Calculated properties

an isolated pair of neutral V and Zr atoms, lowest electronic state found
functional: scalar-relativistic r2SCAN
highest occupied molecular orbital energy at a separation of 1.2 Å: -3.36 eV
highest occupied molecular orbital energy at a separation of 1.3 Å: -2.72 eV
highest occupied molecular orbital energy at a separation of 1.4 Å: -2.30 eV
highest occupied molecular orbital energy at a separation of 1.5 Å: -2.76 eV
highest occupied molecular orbital energy at a separation of 1.6 Å: -3.18 eV
highest occupied molecular orbital energy at a separation of 1.8 Å: -3.54 eV

Pd2Be (space group I4/mmm), r2SCAN structure
functional: LAK + Boltzmann transport with a constant mean free path
remark: not checked against measurements
orbital MR (B ⊥ I, Bλ = 100 T nm, three-axis average): 0.29 %
orbital MR (B ⊥ I, Bλ = 1000 T nm, three-axis average): 13 %
orbital contribution to the longitudinal magnetoresistance at Bλ = 100 T nm, averaged over x, y and z: 0.12 %
orbital contribution to the longitudinal magnetoresistance at Bλ = 1000 T nm, averaged over x, y and z: 3.8 %

clean Si(001)-(2×1) terraces separated by rebonded SB steps, reaction SiH3Cl(g) → SiH2Cl* + H* (dissociative adsorption) at two neighbouring rebonded atoms at a step's foot (bare Si and bare Si), 4.73 nm² cell
functional: RPBE//r2SCAN+rVV10
remark: r2SCAN+rVV10 missed its lab check on barriers; the steps were kept buckled, though a level form with spins is lower in some methods
activation energy from the adsorbed state: 0.13 eV
ΔE‡ measured from the infinitely separated reactants: 0.22 eV
overall energy barrier (largest rise from any state to a later one): 0.22 eV

0.5 ML O(3-fold hollow)/Mo(110)-(2×1), C atom (bonded to 3 H and S) of intact adsorbed MeSO3H, coverage 0.89 per nm²
functional: RPBE ΔSCF on r2SCAN+rVV10 geometries
remark: not checked against measurements; at best metastable, as a reacted form is lower
core-level C 1s binding-energy shift (relative to C bonded to 3 H and S in gaseous MeSO3H, after adding the adsorbate-free surface's work function): -1.30 eV

RuO(MeCp) adsorbed on Ru(0001)
functional: rev-vdW-DF2
shortest bond from adsorbate Ru to surface Ru: 2.54 angstrom
smallest bond length between O of the adsorbate and Ru of the surface: 2.04 angstrom
maximum Ru-C bond length within the adsorbate: 2.24 angstrom
longest C-C bond length in the adsorbate: 1.49 angstrom
intra-adsorbate Ru–O bond length: 2.08 angstrom

ZrHfO4 (space group P-1), C_O, an ordered alloy, on the 2i site with 1 Hf + 2 Zr + 1 O neighbours at a mean 2.20 Å
functional: HSE06 hybrid DFT
remark: the host's gap may be too narrow
(4+/3+) charge transition level above the VBM: 2.49 eV
(4+/3+) charge transition level below the CBM: 2.95 eV

gaseous HfEtCl⁻, anion of: chloro(ethyl)hafnium
functional: ωB97M-V//ωB97X-D3(BJ)
GS spin multiplicity: 2

SiO2 (amorphous, surface OH: 4.1 nm⁻²), band of the antisymmetric Si-O stretch of O bonded to two Si (one mode per cell) at the reacting site after the step O-H* + SiPh(OMe)3 → O-SiPh(OMe)2* + MeOH, 1.5 nm² cell
functional: rev-vdW-DF2
remark: one small patch, and a learned potential made the glass; the product may have lower forms
avg. bond length (stretching bonds): 1.656 angstrom

association equilibrium [WO2F4]²⁻ + HF ⇄ [WOF5(OH)]²⁻ in aqueous medium
functional: ωB97M-V/SMD//B3LYP-D4 with 12 explicit outer waters plus a DLPNO-CCSD(T) correction found without them
remark: not checked against measurements, and ωB97M-V/SMD's mean absolute error on binding constants is 1.8 log units
log K value for the reaction at 25 °C: -12.0

wurtzite-type AlN with zinc substituted on 16.7% and silicon on 16.7% of the cation sites, stress-free, one quasi-random Al32Zn8Si8N48 cell
functional: DFT (PBEsol)
c-axis longitudinal speed of sound under open-circuit conditions: 10.02 km/s

bridged organosilica glass (SiCOH) with 25% CH2 and 75% O bridges (simulated as Si32C16O48H32), reaction Si-O + H2O → Si-OH + H-O of one molecule with one Si-O bond, at one 1.64 Å bond picked as typical, with the attacked Si bonded to 2 O and 2 C, and the leaving O to 2 Si at an angle of 131° to the bond, before the molecule comes
functional: r2SCAN+rVV10
remark: the glass is a bond-switching model
attacked-Si Bader charge: 3.03 e
net Bader charge on the departing O: -1.64 e

[Zn(C2H8N2)(H2O)4]²⁺ + C2H8N2 = [Zn(C2H8N2)2(H2O)2]²⁺ + 2 H2O (aqueous), ligand, in any protonation state: ethylenediamine
functional: r2SCAN-D4/SMD//B3LYP-D4 with no outer waters
remark: the same calculation in ωB97M-V/SMD missed its lab check; the method's mean absolute error on like measurements is 8.8 log units
log₁₀ K_bind (25 °C): 9.5

isolated system of one neutral beryllium atom and one neutral platinum atom, lowest electronic state found, classical scattering by the repulsive part of the potential, by centre-of-mass energy
functional: scalar-relativistic LDA
remark: not checked against measurements
transport cross section at 100 eV: 2.37 Å²
transport cross section at 300 eV: 1.36 Å²
transport cross section at 1000 eV: 0.643 Å²
transport cross section at 3000 eV: 0.286 Å²

gas-phase dissociative electron attachment e⁻ + YMe2(OH) → YMe(OH)⁻ + CH3
functional: ωB97M-V//ωB97X-D3(BJ)
remark: not checked against measurements
0 K thermochemical limit for the reaction: 2.03 eV

the gas-phase dissociative ionization e⁻ + ZnCl(OH) → ZnCl + OH⁺ + 2 e⁻
functional: B2GP-PLYP-D3(BJ)//ωB97X-D3(BJ)
remark: not checked against measurements
0 K thermochemical limit for the reaction: 17.04 eV

clean Rh(111), I atom (in ISi; bonded to Si) of reacted SiI4 (split into ISi (on Rh) and 3 × I (on Rh)), coverage 1.01 per nm²
functional: PBEsol ΔSCF on r2SCAN+rVV10 geometries
remark: not checked against measurements; other products may be lower; a charge-transfer final state, so the main line may lie higher
I 3d5/2 BE shift (after adding the work function of the surface without adsorbates, reference: I attached to Si in SiI4 vapor): -1.63 eV